First-principles data

Calculations on Ta2TiMo9 [No. 71] with PET-OMat-S (machine-learned potential) yield an average volume per atom of 16 Å³/atom.
With r²SCAN, we obtain for Zr2CuH2 [No. 139] (using the Zr2PdH2 cell parameters) a c-axis resistivity–mean free path product of 12.98 10⁻¹⁶ Ω m².
With HSE06+D3(BJ), we obtain for Hg3As2I2 [C2/m] (at 1 GPa) an average volume per atom of 29 Å³/atom.
Calculations on Pb3SSe2 [No. 164] with r²SCAN yield an average volume per atom of 28 Å³/atom.